Al4GeO8 in C2/m, monoclinic, Co-on-Al substitution (Co_Al) (6-fold site), 1 out of 8
functional: HSEsol
theoretical widest gap near the Fermi level: 4.378 eV
theoretical gap between filled and empty levels: 4.378 eV

RuHfSr2O6 in I4/m, tetragonal
functional: DFT-PBEsol
largest spin moment on one atom: 1.381 μB

SiC in Pmm2, orthorhombic, Ga-on-C substitution (Ga_C) (next to 4 C), +2.4% biaxial strain in the (010) plane, 1/16 doping
functional: PBE+D3
density of states within about 0.4 eV of the Fermi level: 0.101 states/eV per atom

Sn8AuPd in C222, orthorhombic
functional: DFT-PBE
density of states within about 0.2 eV of the Fermi level: 0.418 states/eV per atom

TaMoGeSi3 in P4mm, Zn substituting for Si (next to 1 Ge, 4 Mo, 4 Si and 1 Ta), 16.7% Zn
functional: DFT (LDA)
lattice constant a: 3.236 Å
lattice constant c: 8.144 Å
mean distance from the doped site to its 10 nearest neighbours: 2.653 Å
change in volume per atom: 1.139 %

Ge3C in R3m, P substituting for Ge (site 9 of 12), 8.33% P
functional: DFT-PBEsol
density of states within about 0.4 eV of the Fermi level: 0.178 states/eV per atom

ZnCd2Te3 in P3m1, trigonal, (11-20)-oriented surface, 9.0 Å thick film
functional: DFT-PBEsol
ionization energy: 5.27 eV

SnCdCu2Te4 in I-42m, tetragonal, neutral Cd vacancy (V_Cd), vs. pure elements, 32 atoms/cell
functional: DFT-PBE
formation energy: 1.49 eV